According to HSE06 on r2SCAN geometries, an O atom (bonded to 1 In, 1 Ga and 2 Zn; 2.53 Å from the defect) at an O vacancy holding one H (charge +1; as H on metal; the missing O was bonded to 2 Ga and 1 Zn; nearest metals Ga at 1.8 Å, Zn at 2.0 Å, Ga at 2.7 Å, Zn at 3.1 Å and Zn at 3.6 Å) in low-density amorphous InGaZnO4 (5.24 g/cm³) (remark: such values missed their lab check; a learned potential made the glass; the sign means little, as η is near 1) has a quadrupole coupling C_Q of ¹⁷O of -1.05 MHz.
According to LAK on r2SCAN geometries, an O atom (bonded to 3 In and 1 Zn at 2.10 to 2.21 Å) in a-In–Ga–Zn–O with cation ratio In:Ga:Zn = 3:1:2 (pristine, quenched model 6) (remark: such values missed their lab check; a learned potential made the glass) has a quadrupole coupling C_Q of ¹⁷O of -2.08 MHz.
According to HSE06 on r2SCAN geometries, an O atom (bonded to 3 In and 1 Zn; 3.50 Å from the defect) at an O vacancy (charge +2; the missing O was bonded to 2 In, 1 Ga and 1 Zn; nearest metals Zn at 2.2 Å, Ga at 2.4 Å, In at 2.4 Å, In at 2.6 Å and Zn at 3.5 Å) in a-In–Ga–Zn–O with cation ratio In:Ga:Zn = 2:1:1 (remark: such values missed their lab check; a learned potential made the glass; the sign means little, as η is near 1) has a quadrupole coupling C_Q of ¹⁷O of 1.48 MHz.